* GaN, Ca_Ga–Mn_Ga pair, charge +1, spin 1, about Cs symmetry, nucleus: Ga with 4 N at 1.88 to 2.08 Å, 3.31 Å from the atom with the most spin, mean of 2 alike: r²SCAN on HSE06 geometries (remark: the isotropic part lacks core polarization; in a test radical the isotropic part was over 25% off the all-electron value) A_iso(⁶⁹Ga) 24.8 MHz, ⁶⁹Ga anisotropic hyperfine parameter b (A∥ = a + 2b) 1.58 MHz